DFT results

Crystal; Space group; Case; Functional; Remark; Result
amorphous Ga-Zn-O with Ga:Zn = 2:1; -; "O atom (bonded to 3 Ga; to 2 Ga and 1 Zn without the defect; 4.00 Å from the defect) at an O vacancy holding one H (charge +1; as H on metal; the missing O was bonded to 2 Ga and 1 Zn; nearest metals Ga at 1.8 Å, Zn at 2.2 Å, Ga at 2.8 Å, Ga at 3.1 Å and Ga at 3.3 Å)"; HSE06 on r²SCAN geometries; "such values missed their lab check; a learned potential made the glass"; C_Q (e²qQ/h) of ¹⁷O 4.55 MHz
isolated neutral Mg–V atom pair; -; lowest electronic state found, head-on collision, by centre-of-mass energy; scalar-relativistic MP2; "not checked against measurements; less sure, as one determinant describes the pair poorly"; "apsis of the collision at 10 eV 1.473 Å; apsis of the collision at 100 eV 0.899 Å"
wurtzite Al0.67Sc0.33N doped with Si (12.5% of cation sites), charge-compensated by cation vacancies (4.17% of cation sites); -; stress-free, one quasi-random Al24Sc16Si6N48 cell; r²SCAN+rVV10; -; "Bader charge of Al (average) 2.49 e; Bader charge of Sc (average) 1.88 e; Bader charge of Si (average) 3.14 e; Bader charge of N (average) -2.27 e"
ZrO2:Gd (Pca2₁, 6.25% cation-site substitution, 1.56% of O sites vacant for charge balance); -; (001) film at +3% biaxial strain, one quasi-random Zr30Gd2O63 cell; r²SCAN+rVV10; -; "average transverse effective charge Z*_T of Gd 4.04 e; average transverse effective charge Z*_T of Zr 5.34 e; average transverse effective charge Z*_T of O -2.67 e"
dissociation of GaH2I⁻ into GaHI and H⁻ in the gas phase; -; -; ωB97M-V//ωB97X-D3(BJ); not checked against measurements; dissociation energy at 0 K 3.42 eV
supported W4 cluster on SiO2(101) in the α-cristobalite phase (NH2 density 4.9 nm⁻²); -; unreacted with the surface; HSE06+D3(BJ)//r²SCAN+rVV10; "the same calculation in r2SCAN+rVV10 missed its lab check; may include a change of the surface itself; rests on an intact structure that is metastable against reacting with the surface; the surface is metastable, as it has a lower form; the flat form isn't level"; energy of the heaped or upright form less the flat-lying form 0.62 eV
amorphous In-Ga-O with In:Ga = 3:1; -; "In atom (neighbours O at 2.12, 2.12, 2.13 and 2.18 Å; H at 1.80 Å; nearest metal Ga at 3.12 Å; 1.8 Å from the defect) at interstitial H (charge -1; as H on metal; nearest metals In at 1.8 Å, In at 2.0 Å, Ga at 2.8 Å, In at 3.0 Å and Ga at 3.1 Å)"; r2SCAN meta-GGA; "such values missed their lab check, which had only other elements; a learned potential made the glass; usually not the lowest form at this charge"; "¹¹⁵In quadrupolar coupling constant C_Q 243 MHz; EFG asymmetry parameter η 0.83"
Ru; P63/mmc, No. 194; Sc substitutional; r²SCAN + defect scattering theory; -; "direction-averaged residual resistivity per atomic percent in the dilute limit 5.56 μΩ cm per at.%; dilute-limit defect resistivity per at.% for current along a 5.95 μΩ cm per at.%; c-axis residual resistivity per atomic percent in the dilute limit 4.77 μΩ cm per at.%"
the second transition state in the aqueous cleavage of the Si-O bond of Si(OH)3-OH by NH2O⁻; -; "3 further explicit waters, etchant at 1 mol/L, associative path; at this point: Si-O breaks"; ωB97M-V/SMD//B3LYP-D4; -; "Si-O Wiberg bond order (bond to the leaving group) 0.19; IAO partial charge of the central Si 1.89 e; IAO charge on the leaving O -0.91 e"
bare Au(111) substrate; -; ordered monolayer of the phosphonic acid C4H11O3P (R-PO(OH)2 → RPO3H* + ½ H2, R = butyl), 3.92 molecules per nm², 2 per cell; rev-vdW-DF2; "not checked against measurements; without the herringbone reconstruction"; "per-molecule reaction energy ΔE_r (from the uncoated surface and gaseous reactant, ΔE_r < 0 favorable) -0.66 eV; monolayer formation energy per unit area from the uncoated surface and the gas (negative if favourable) -2.6 eV/nm²; work function of the bare surface 5.49 eV"
anatase TiO2; I41/amd; Na on Ti's site; DD-RSH-CAM; this charge state isn't settled; "shortest Na–O bond length, q = +3 1.99 Å; Na off-site displacement, q = +3 0.49 Å; shortest Na–O bond length, q = 0 2.03 Å; Na off-site displacement, q = 0 0.20 Å; shortest Na–O bond length, q = -2 2.13 Å; Na off-site displacement, q = -2 0.06 Å"
monoclinic HfO2; P21/c, No. 14; N interstitial, in its lowest form at each charge; HSE06 hybrid DFT; not checked against measurements; "minimum principal component of the elastic dipole tensor, charge state +1, Fermi level at the valence band maximum (positive for expansion) -1.6 eV; intermediate principal double-force moment of the defect (elastic dipole, positive = expansive), charge +1, Fermi level at the top of the valence band 5.5 eV; largest principal value of the elastic dipole tensor in charge state +1 with the Fermi level at the VBM (positive for lattice expansion) 10.5 eV"
CH3C(CH2)N* on Al-terminated Al3Ta(110); -; -; rev-vdW-DF2; this method missed its lab check; formation energy referenced to gas-phase CH4, NH3 and H2 2.21 eV
Ti; P63/mmc, No. 194; random distribution of P on the Ti sublattice, 3.1 per 100 lattice sites; DFT (PBEsol); -; "shortest P–P distance 3.13 Å; d_min(P–Ti) 2.57 Å; shortest Ti–Ti distance 2.60 Å"
gas-phase decomposition of the Ti(OH)3⁻ anion to OH⁻ and neutral Ti(OH)2; -; -; ωB97M-V//ωB97X-D3(BJ); not checked against measurements; dissociation energy at 0 K 3.53 eV
single F-for-O substitution in amorphous-phase InGaZnO4; -; at an O site originally bonded to Ga at 1.88 Å, Zn at 2.06 Å, Ga at 2.15 Å, In at 2.18 Å; HISS; "a learned potential made the glass; not checked against measurements; one site in one model; may include the glass's own relaxation"; (1−/1+) transition level below the conduction band -0.88 eV